Computed values

With harmonic transition-state theory on r2SCAN+rVV10//rev-vdW-DF2, we obtain for cyclo[CH(O)CHCHCHCHCH](ads) + O(ads) → cyclo[CCH(O)CHCHCHCH](ads) + OH(ads) on Ru(10-11) (remark: the same calculation in rev-vdW-DF2 missed its lab check on barriers) a log10 of the forward rate coefficient in s⁻¹ per surface site at 200 °C, for unit coverages of the reactants of -3.7, a log10 of the forward rate coefficient in s⁻¹ per surface site at 300 °C, for unit coverages of the reactants of -0.8, a log10 of the forward rate coefficient in s⁻¹ per surface site at 400 °C, for unit coverages of the reactants of 1.3 and a log10 of the reverse rate constant in s⁻¹ at 300 °C, per site at unit coverages of 4.6.